C₅Nb₄P₃Ta₄ (Cm, no. 8) was studied in DFT-PBEsol, where its formation enthalpy equals -0.36 eV/atom. S₈VW₃ (Pmm2, no. 25) was studied in r²SCAN+D3(BJ), where its formation enthalpy equals -1.00 eV/atom. ordered SiSe₁.₅S₀.₅ (Cm, no. 8) was studied in PET-OMAD-S+D3(BJ) (machine-learned potential), where its formation enthalpy equals -0.45 eV/atom. Within DFT-PBEsol, Cl₃CsSr (Cmcm, no. 63) (remark: doubtful: it includes the strain energy of another functional's geometry) is found to have a formation enthalpy of -2.33 eV/atom. Experimentally, WO3 (P21/c) has a formation enthalpy of -201.45 kcal/mol (298 K, yellow form). Within DFT-PBEsol, tetragonal WO3 (P4/ncc) is found to have a formation enthalpy of -2.20 eV/atom. Al₂GaNb₁₂Sn (Fm3̄, no. 202) was studied in WC (remark: doubtful: it includes the strain energy of another functional's geometry), where its formation enthalpy equals -0.20 eV/atom. Be₂CdO₄Zn (Pm, no. 6) was studied in DFT (LDA), where its formation enthalpy equals -2.10 eV/atom. Within r²SCAN+SOC, Hf₂N₆NbTaZr₂ (Amm2, no. 38) (remark: doubtful: it includes the strain energy of another functional's geometry) is found to have a formation enthalpy of -1.63 eV/atom. In the lab, As2CdGe (I-42d) shows a formation enthalpy of -64.8 kJ/mol, or -0.168 eV/atom. Within DFT (LDA), chalcopyrite As₂CdGe (remark: doubtful: it includes the strain energy of another functional's geometry) is found to have a formation enthalpy of -0.04 eV/atom. Within PET-MAD-S 1.6 (machine-learned potential), Pb₄S₃SeSnTe (Imm2, no. 44) is found to have a formation enthalpy of -0.58 eV/atom. Within DFT-r2SCAN, Be₃MgO₄ (Cm, no. 8) (remark: doubtful: it includes the strain energy of another functional's geometry) is found to have a formation enthalpy of -2.85 eV/atom. In the lab, TaC (Fm-3m) shows a formation enthalpy of -35 kcal/mol (298 K). TaC (F-43m) was studied in WC (remark: doubtful: it includes the strain energy of another functional's geometry), where its formation enthalpy equals -0.13 eV/atom. Mo₂TaW (P2/m, no. 10) was studied in DFT-r2SCAN, where its formation enthalpy equals -0.09 eV/atom. NiO₆Pb₂W (Fm3̄m, no. 225) was studied in DFT-r2SCAN, where its formation enthalpy equals -1.72 eV/atom. ordered W₀.₂₅Mo₀.₇₅N (P6̄m2, no. 187) was studied in PET-OMat-S (machine-learned potential), where its formation enthalpy equals -0.46 eV/atom. Al₄As₅Ga₂In₂N₃ (Pm, no. 6) was studied in DFT-r2SCAN, where its formation enthalpy equals -0.42 eV/atom. Within DFT-PBE, CHf₅N₄ (I4/m, no. 87) is found to have a formation enthalpy of -1.65 eV/atom. Ge₆Si (C2/m, no. 12) was studied in r²SCAN+rVV10 (remark: doubtful: it includes the strain energy of another functional's geometry), where its formation enthalpy equals 0.02 eV/atom. Within RPBE, CsRbH2 (R-3m) (remark: doubtful: it includes the strain energy of another functional's geometry) is found to have a formation enthalpy of -0.08 eV/atom. GaInO₄Zn (R3m, no. 160) was studied in DFT-PBEsol (remark: doubtful: it includes the strain energy of another functional's geometry), where its formation enthalpy equals -1.73 eV/atom. Al₂As₅In₄N (Cm, no. 8) was studied in DFT-PBE, where its formation enthalpy equals -0.26 eV/atom. ordered Cd₀.₅Zn₀.₅O (P3m1, no. 156) was studied in DFT (LDA) (remark: doubtful: it includes the strain energy of another functional's geometry), where its formation enthalpy equals -1.31 eV/atom. HfMoN₂ (P6̄m2, no. 187) was studied in DFT-PBE, where its formation enthalpy equals -0.92 eV/atom. Within DFT-r2SCAN, TaAsCl (R3m) (remark: doubtful: it includes the strain energy of another functional's geometry) is found to have a formation enthalpy of -0.57 eV/atom.